First-principles data

r2SCAN+D3(BJ) predicts that CdZn₃Ca₂Se₄Te₂ (P1, no. 1) (remark: doubtful: it includes the strain energy of another functional's geometry) has a formation energy of -1.09 eV per atom.
MACE-MPA-0 (machine-learned potential) gives AgZnPd₁₀ (C2/m, no. 12) a formation energy of -0.12 eV per atom.
r²SCAN gives Ti3Zn2Ga (Cmmm) a formation energy of -0.35 eV per atom.
WC gives PbNiCa (P4/nmm, no. 129) a formation energy of -0.21 eV per atom.